Simulation summary

Within r2SCAN, an H atom (of a hydroxyl; nearest O at 0.971 and 2.04 Å; its O has Ga at 1.91 Å (which has 5 O), Zn at 2.07 Å (5 O)) at interstitial H (charge +1; as a hydroxyl; nearest metals Ga at 2.3 Å, Ga at 2.4 Å, Zn at 2.5 Å, Zn at 2.9 Å and Ga at 3.1 Å) in a-InGaZnO (In:Ga:Zn = 1:3:2) (remark: such values missed their lab check, which had only other elements; a learned potential made the glass; includes a lasting rearrangement of the glass) is found to have a C_Q (e²qQ/h) of ²H of 0.276 MHz and an EFG asymmetry parameter η of 0.08.
the reaction CH3C(CH)OH* → CH3C(CH)O* + H* on Al/Ru-terminated RuAl(110) was studied in rev-vdW-DF2, where its d(O–H) at the transition state for the bond being cleaved equals 1.32 angstrom, its imaginary frequency of the transition state (magnitude, rigid slab) equals 1299 cm-1, its transition-state net Bader charge of the adsorbate equals -1.18 e and its zero-point energy contribution to the forward activation barrier equals -0.17 eV.
a V_N–2H complex near the interface of Si3N4 on the polar GaN faces (distance from interface 1 1.4 Å, within GaN, (0001) Ga-face in contact with Si3N4) was studied in HSE06 (remark: one site in one model; a lower state of another sort isn't counted; its depth differs with its charge; not checked against measurements), where its binding energy w.r.t. 2 gas-phase H atoms (positive when bound), Fermi level at the conduction band edge of GaN equals 4.05 eV.
Within r2SCAN, the S–Zn complex (S_N–Zn_Ga) in wurtzite gallium nitride (charge 0, Cs symmetry, local vibrational mode: the 3rd highest of 3, in a phonon gap) is found to have a proportion of the vibrational mode's kinetic energy localised on the sulfur of the defect of 0.73, a fractional contribution to the mode kinetic energy from a Zn neighbour 2.26 Å away from the S of the defect of 0.07, a fractional contribution to the mode kinetic energy from a Ga neighbour 2.24 Å away from the S of the defect of 0.06, a higher of the kinetic energy distribution (KED) fractions for the 2 gallium atoms 2.23 Å from the defect's sulfur of 0.05, a fraction of the mode's kinetic energy on a Ga atom 2.23 Å from the defect's S atom (smaller fraction of 2 such atoms) of 0.05 and a vibration angle of the defect's S atom with respect to the c-axis of 67 deg.